Simulation summary

WC run on GeSi2 [P-3m1], neutral F interstitial, 24-atom cell, Si-rich (remark: doubtful: it includes the strain energy of another functional's geometry) finished: E_form = -1.67 eV
GGA-PBEsol run on Co₂NiRh₃ [R32, rhombohedral] finished: formation energy from the elements = 0.07 eV/atom
vdW-DF-C09 run on Al₂GaIn₃N₆ [Cm, monoclinic] finished: calculated widest DOS gap near the Fermi level E_F = 0.832 eV, calculated gap between the highest occupied and lowest unoccupied levels = 0.832 eV
PET-OMat-S (machine-learned potential) run on Co2Cu3 [Immm] finished: V/N = 11.5 A^3/atom
GGA-PBEsol run on Cu₂FeS₄Sn [Fmm2, orthorhombic], Ga(Sn) defect, 1 out of 4 finished: a = 7.554 Å, b = 7.529 Å, length of lattice vector c = 10.51 Å, ⟨d⟩ from the doped site to its 4 NNs = 2.311 Å, volumetric strain based on volume per atom = -1.578 %
r2SCAN+rVV10 run on Sb₂SnTe₄ [R3̄m, rhombohedral], atomically thin sheet, 1-layer slab (remark: doubtful: it includes the strain energy of another functional's geometry) finished: formation energy from the elements = -0.12 eV/atom
r²SCAN run on CdTe₃Zn₂ [P3m1, trigonal], Cu(Zn) defect (site 1 of 2), 1 out of 8 finished: substitution energy E_sub = 1.30 eV
r²SCAN run on AuTl2 [I4/mcm], neutral C interstitial, 24-atom cell finished: maximum displacement of a host atom from its unrelaxed position = 0.508 Å
GGA-PBEsol run on CoPt [C2/m, monoclinic], (001) surface, 8.8 Å slab finished: work function φ = 5.36 eV
SevenNet-l3i5 (machine-learned potential) run on rock-salt PbSe, (001) surface, 12.4 Å slab finished: γ_surf = 0.14 J m-2
GGA-PBE run on GaIn₃N₆Sc₂ [P4mm, tetragonal], Y(Sc) defect (site 1 of 2), 1 out of 8 finished: substitution energy E_sub = 0.36 eV
PBEsol+U run on O₁₀Ta₃V [Pm, monoclinic], F(O) defect (site 1 of 10), 10% F substitution finished: M_tot per cell = 1 Bohr magnetons, largest on-site spin moment = 1.013 Bohr magnetons
r²SCAN run on Li₂MnN₂ [P3̄m1, trigonal], C(N) defect, 12.5% C substitution finished: M_tot per cell = 11 Bohr magnetons, largest on-site spin moment = 2.679 Bohr magnetons
GGA-PBEsol run on B₂Mn [P6/mmm, hexagonal], neutral Vac(Mn) defect, 24-atom simulation cell finished: mean outward NN displacement Δr around the defect = -0.038 Å, maximum displacement of a host atom from its unrelaxed position = 0.046 Å
r2SCAN+D3(BJ) run on AlAs₅Ga₄ [R3m, rhombohedral], neutral Vac(As) defect (site 4 of 5), 40-atom supercell, elemental reference states (remark: doubtful: it includes the strain energy of another functional's geometry) finished: E_form = 4.30 eV
RPBE run on MnFePdSi, (110) film, about 8 Å thick finished: work function φ = 4.46 eV